The H_i defect in gold (space group Fm-3m) (competing low-energy geometry, H–Au coordination number 3, d(H–nearest ideal Au site) = 1.73 Å) was studied in r²SCAN, where its Bader charge of H equals 0.00 e and its Bader volume of H equals 2.8 Å³.
Within ωB97X-D3(BJ), gaseous AuCl⁻ (doublet, anion of: gold monochloride) is found to have a zero-point energy of 0.015 eV and a harmonic wavenumber of 242 cm-1.